According to PBEsol, Ba2 Bi2 O2 Se3 (space group C2/m, No. 12) has a shortest center-to-vertex distance in the Ba coordination polyhedron of 2.596 Å and a first-shell Ba bond distance (max.) of 2.625 Å.

According to Stillinger-Weber (force field), Cd6 Se5 Te1 (space group Cm, No. 8) (+2.25% biaxial strain in the (010) plane, other dimensions held) has a strain energy of 10.78 meV atom⁻¹ and a mean in-plane stress σ∥ (positive = tensile) of 2.577 GPa.